AsGaInSb [P3m1], neutral In vacancy, vs. pure elements, 36 atoms/cell by WC (remark: doubtful: it includes the strain energy of another functional's geometry) → formation enthalpy 3.04 eV
Bi2O2Se [I4/mmm], neutral Se vacancy, vs. pure elements, 25 atoms/cell by LDA (remark: doubtful: it includes the strain energy of another functional's geometry) → formation enthalpy 2.55 eV
GeO8Sn3 [Pmmm], neutral Sn vacancy (site 3 of 3), vs. pure elements, 24 atoms/cell by SevenNet-0 (machine-learned potential) → formation enthalpy 11.65 eV
InGa3Se3S [P3m1], neutral In-on-Se antisite (site 3 of 3), 32-atom cell, from the pure elements by PET-OMat-S+D3(BJ) (machine-learned potential) → formation enthalpy 2.75 eV